At the RPBE level, Cl segregated to the Σ17 (530)[001] symmetrical tilt grain boundary in body-centered cubic W (solute coverage 1.14 atoms/nm²) (remark: the same calculation in r2SCAN missed its lab check) shows a segregation energy at the most stable site, relative to the most stable site in bulk W (negative = bound) of -2.41 eV.